Computed values

triclinic C16H8F6O6S2 (P-1) / N12 (remark: doubtful) / average electron effective mass 3.49 m_0
trigonal Ge2Bi2S5 (P-3m1) / optPBE-vdW / average electron effective mass 0.23 m_0
rhombohedral sodium trichloride (NaCl3) (R-3m), +0.5% [1-100] uniaxial strain / PBEsol / average electron effective mass 0.73 m_0
hexagonal cuprous cyanide (CuCN) (P6mm), biaxially strained by -1.2% in the (11-20) plane / SCAN+rVV10 (remark: doubtful) / average electron effective mass 0.28 m_0
Mg2CdZnO4 (P3m1) / r2SCAN+D4 / average electron effective mass 0.31 m_0
triclinic C10H8Br2Cl2N2Pd (P-1), pressurized to 1 GPa / sX-LDA (remark: doubtful) / average electron effective mass 4.85 m_0
trigonal In2Mg2S3Te2 (P-3m1) / r2SCAN+D3(BJ) / average electron effective mass 0.32 m_0
P2-NaCoO2 (P63/mmc), +4.5% shear strain between [1-100] and [0001] / r²SCAN (remark: doubtful) / average electron effective mass 1.15 m_0
rhombohedral Zn4MgSe2Te3 (R3m) / PBEsol / average electron effective mass 0.10 m_0
Na2H4InO4Cl (P4/nmm) / SCAN / average electron effective mass 0.47 m_0
Sr3Nb2O8 (R-3m) / r²SCAN / average electron effective mass 0.45 m_0
cubic caesium tantalate / vdW-DF3-opt1 / average electron effective mass 0.40 m_0
moissanite-6H (silicon carbide), +1.8% shear, axes [11-20] and [1-100] / r²SCAN / average electron effective mass 0.50 m_0; vs lab value: unstrained SiC (6H, P63mc): electron mass = 0.69 m_e
RbCuF6 (R-3) / MN15-L (remark: doubtful) / average electron effective mass 4.17 m_0
HgBr (I4/mmm) / HLE17 / average electron effective mass 0.47 m_0
triclinic GaSeTe (P1) / LDA / average electron effective mass 0.14 m_0